DFT results

When Fe<sub>3</sub>NRe (space group Pm-3m) is calculated with optB88-vdW (remark: doubtful: it includes the strain energy of another functional's geometry), the energy of formation is 0.05 eV per atom.
When GePd<sub>2</sub>Pt<sub>2</sub>Si<sub>3</sub> (space group Pm) (+1% biaxial (001) strain at constant perpendicular cell length) is calculated with vdW-DF, the density of states within about 0.2 eV of the Fermi level is 0.285 states/eV per atom.
We ran TPSS on LiO<sub>5</sub>Ta<sub>2</sub> (space group Pnma) (remark: doubtful: a missing or small moment may come from starting with too little spin, or none) and found that its density of states within about 0.4 eV of the Fermi level is 0.311 states/eV per atom.
We ran PBEsol on Bi<sub>2</sub>FeO<sub>6</sub>Ru (space group R3) and found that its energy of formation is -1.11 eV per atom.